* Ag2 In4 La3 (#12): r2SCAN meta-GGA log moment slope with log volume -0.02, hydrostatic bulk modulus 57.0 GPa
* Hf3 N3 Zr1 (#217): r2SCAN meta-GGA log moment slope with log volume 5.74, hydrostatic bulk modulus 221 GPa
* Fe1 Mn1 Nb1 (#74): r2SCAN meta-GGA log moment slope with log volume 1.93, hydrostatic bulk modulus 147 GPa
* Ni3Ir (Pnma): r2SCAN meta-GGA log moment slope with log volume 1.13, hydrostatic bulk modulus 243 GPa
* HfTiMoCo (P4mm): r2SCAN meta-GGA log moment slope with log volume 2.45, hydrostatic bulk modulus 159 GPa
* Rb1 Se8 Ti5 (#12): r2SCAN meta-GGA log moment slope with log volume 1.40, hydrostatic bulk modulus 50.0 GPa
* SrV3(BO3)4 (P1): r2SCAN+U log moment slope with log volume 0.37, hydrostatic bulk modulus 152 GPa
* Co1 Fe3 Nb2 (#166): r2SCAN meta-GGA log moment slope with log volume 1.23, hydrostatic bulk modulus 177 GPa
* Cr3 S1 Se3 (#8): r2SCAN meta-GGA log moment slope with log volume 0.35, hydrostatic bulk modulus 71.6 GPa
* Fe1 Nb1 O6 Sr2 (#225): r2SCAN+U log moment slope with log volume 0.05, hydrostatic bulk modulus 173 GPa
* Fe2 Pt1 (#12): r2SCAN meta-GGA log moment slope with log volume 0.40, hydrostatic bulk modulus 197 GPa
* La6Ge2N (P21/c): r2SCAN meta-GGA log moment slope with log volume 1.95, hydrostatic bulk modulus 42.2 GPa
* Ni1 O4 V1 (#8): r2SCAN+U log moment slope with log volume -0.10, hydrostatic bulk modulus 101 GPa
* A15 V3Pd (#223): r2SCAN meta-GGA log moment slope with log volume 4.36, hydrostatic bulk modulus 183 GPa
* Ag2 Ba5 Mg1 (#140): r2SCAN meta-GGA log moment slope with log volume -0.12, hydrostatic bulk modulus 16.1 GPa
* WCrRhIr (Pmmm): r2SCAN meta-GGA log moment slope with log volume 2.96, hydrostatic bulk modulus 282 GPa
* Ga1 Mn3 Nb2 (#5): r2SCAN meta-GGA log moment slope with log volume 1.55, hydrostatic bulk modulus 122 GPa
* Ni4 Pt3 W1 (#12): r2SCAN meta-GGA log moment slope with log volume 6.45, hydrostatic bulk modulus 252 GPa
* Cu1 Ni2 Pt1 (#139): r2SCAN meta-GGA log moment slope with log volume 1.04, hydrostatic bulk modulus 213 GPa
* TiZn (P4/mmm): r2SCAN meta-GGA log moment slope with log volume 0.88, hydrostatic bulk modulus 115 GPa
* As2 Mn1 Y6 (#189): r2SCAN+rVV10 log moment slope with log volume 0.64, hydrostatic bulk modulus 62.6 GPa
* Cr2 Mn1 O8 Sb1 (#65): r2SCAN+U log moment slope with log volume 0.57, hydrostatic bulk modulus 228 GPa
* Ni1 O4 Pt1 (#65): r2SCAN+U log moment slope with log volume 0.83, hydrostatic bulk modulus 175 GPa
* Co1 P1 Zr2 (#11): r2SCAN meta-GGA log moment slope with log volume 6.76, hydrostatic bulk modulus 148 GPa